DFT results

Task: estimate the r2SCAN result for Fe8Sn (space group I4/mmm).
Answer: imaginary part of the dielectric constant due to interband transitions at 3 eV 14 and imaginary part of the dielectric constant due to interband transitions at 5 eV 6.5

Task: estimate the r2SCAN result for Pd2PtAu8 (space group C2/m).
Answer: imaginary part of the dielectric constant due to interband transitions at 0.5 eV 70, imaginary part of the dielectric constant due to interband transitions at 0.75 eV 22, imaginary part of the dielectric constant due to interband transitions at 1 eV 17, imaginary part of the dielectric constant due to interband transitions at 1.25 eV 19, imaginary part of the dielectric constant due to interband transitions at 1.5 eV 18 and imaginary part of the dielectric constant due to interband transitions at 2 eV 15

Q: What does r2SCAN give for Sc4PtGaO (space group Cmcm)?
A: The imaginary part of the dielectric constant due to interband transitions at 0.5 eV is 17, the imaginary part of the dielectric constant due to interband transitions at 0.75 eV is 29, the imaginary part of the dielectric constant due to interband transitions at 1 eV is 27, the imaginary part of the dielectric constant due to interband transitions at 1.25 eV is 26, the imaginary part of the dielectric constant due to interband transitions at 1.5 eV is 23 and the imaginary part of the dielectric constant due to interband transitions at 2 eV is 17.

Q: What does r2SCAN give for ScPd12In3 (space group P4/mmm)?
A: The imaginary part of the dielectric constant due to interband transitions at 0.5 eV is 88, the imaginary part of the dielectric constant due to interband transitions at 0.75 eV is 38, the imaginary part of the dielectric constant due to interband transitions at 1 eV is 25, the imaginary part of the dielectric constant due to interband transitions at 1.25 eV is 21, the imaginary part of the dielectric constant due to interband transitions at 1.5 eV is 26 and the imaginary part of the dielectric constant due to interband transitions at 2 eV is 32.